crystal & symmetry & case & functional & result \\
\hline
ordered GaZr$_{0.5}$Ti$_{0.5}$Se & P4mm, #99 & - & r2SCAN+rVV10 & V/N 18 Å³ per atom \\
Yb$_{3}$SiO & Pnma, #62 & (010)-oriented surface & r2SCAN+rVV10 & surface formation energy 1.1 J m-2 \\
Cu$_{3}$GeS$_{3}$Cl & R3m, #160 & - & DFT (r2SCAN) & calculated VBM–CBM gap 0.2 eV \\
Ag$_{2}$Si$_{2}$O$_{5}$ & Pc, #7 & - & DD-r2SCANH with spin-orbit coupling & calculated VBM–CBM gap 4.5 eV \\
CsAu$_{3}$Sn$_{4}$ & P-3m1, #164 & (0001)-oriented surface & DFT (r2SCAN) & surface formation energy 0.3 J m-2 \\
Li$_{2}$SrGe & Pmmn, #59 & (111)-oriented surface & DFT (PBE) & surface formation energy 0.6 J m-2 \\
MgO: MgO with 1 B and 1 N added, and 2 Mg and 1 O removed, in charge state −2, structure 78d4f2 & - & - & PBEsol & relative energy (starting structure = 0) -0.55 eV \\
Ga$_{2}$SnTe$_{4}$ & I-4, #82 & - & DFT (r2SCAN) & magnetic moment 0.0 μB per atom \\
LiBa$_{2}$MgSi$_{2}$ & P-4m2, #115 & (001)-oriented surface & DFT (PBE) & surface formation energy 0.2 J m-2 \\
TaOF$_{2}$ & Cmmm, #65 & (110)-oriented surface & HSE06, with the vacuum from r2SCAN+rVV10 & IP_HSE06 6.53 eV; depth of the HSE06 conduction band edge below the vacuum level at the most stable surface 5.40 eV \\
CsZr$_{2}$As$_{3}$ & P-3m1, #164 & - & DFT (r2SCAN) & V/N 26 Å³ per atom \\
AcSb & Fm-3m, #225 & - & DFT (PBE) & formation energy per atom -1.2 eV/atom \\